Computed values

ωB97M-V/SMD//B3LYP-D4 run on the second intermediate in the aqueous cleavage of the Si-N bond of Si(OH)3-N(SiH3)2 (a cluster model of silicon nitride) by HF with H3PO4, 3 further explicit waters, etchant at 1 mol/L, its parts already together, associative path; at this point: adduct finished: Wiberg bond order between the central Si and the leaving N = 0.72, IAO charge on the central Si atom = 1.88 e, IAO charge on the leaving N = -1.33 e, Si–F Wiberg index for the newly created bond = 0.49